DFT results

When HfO2 (phase not stated) is measured, the electron affinity is 2.7 eV. At the PBEsol level, baddeleyite-type HfO2(001) surface (d_slab = 7.8 Å) (remark: doubtful: the cells may differ in a second way, such as a distortion that only some of them made, so their differences needn't come from the stated change) shows an E_vac − E_CBM of 3.02 eV.